DFT results

Task: estimate the r2SCAN+rVV10 result for Rb2Se (Pnma).
Answer: me* (DOS) 0.29 m_0, effective density of states for electrons at T = 300 K 3.8e+18 cm^-3, spacing of the two lowest CBs 1.24 eV, hole effective mass mh* 3.1 m_0, hole density-of-states effective mass 3.2 m_0 and 300 K effective density of valence-band states NV 1.4e+20 cm^-3

Task: estimate the DFT-r2SCAN result for the Mössbauer signal from 99Ru nuclei in Zn9Ru2Y3 (Immm).
Answer: δIS (Ru, rel. to Ru metal) -0.38 mm/s, nuclear quadrupole coupling constant of ruthenium -0.16 mm/s, principal EFG component Vzz at the Ru site -2.04 ×10²¹ V/m² and quadrupole asymmetry parameter for ruthenium 0.12

Task: estimate the r2SCAN shifted to the HSE06 gap result for TcLi2NaO4 (I-42m).
Answer: RI (long-wavelength limit) 1.92, electronic dielectric constant 3.67, 589 nm refractive index 1.98, birefringence in the long-wavelength limit 0.011, Δn at 589 nm 0.008 and Abbe coefficient 15

Q: What does DFT-r2SCAN give for CuErPbS3 (Cmcm)?
A: The effective mass of electrons is 0.63 m_0.

Q: What does DFT-r2SCAN give for Sc5Ag3 (P63/mcm)?
A: The avg. Bader charge (Sc) is 1.26 e and the avg. Bader charge (Ag) is -2.10 e.

Task: estimate the DFT-r2SCAN result for the Mössbauer signal from 193Ir nuclei in Al11IrMg17 (Cm).
Answer: δIS (Ir, rel. to Ir metal) 0.22 mm/s

Q: What does r2SCAN+rVV10 give for ordered InSb0.75As0.25 (P-43m)?
A: The density of states at the Fermi level with spin-orbit coupling is 0.00 per eV per atom.

Q: What does DFT-r2SCAN give for BiCa6O8 (Fm-3m)?
A: The bulk modulus of elasticity is 99.5 GPa.

Q: What does DFT-r2SCAN give for Zn6Pt2Mn (C2/m)?
A: The saturation magnetization is 0.39 T and the P(EF) is 7 %.

Task: estimate the DFT-r2SCAN result for CdLi4O3 (R-3m).
Answer: E_f -1.80 eV atom⁻¹

Task: estimate the r2SCAN with spin–orbit coupling result for LaBaKBr6 (P-31c).
Answer: r²SCAN bandgap including SOC 4.24 eV

Q: What does DFT-r2SCAN give for In3PdMg3Ge2 (P-62m)?
A: The E_f is -0.24 eV atom⁻¹.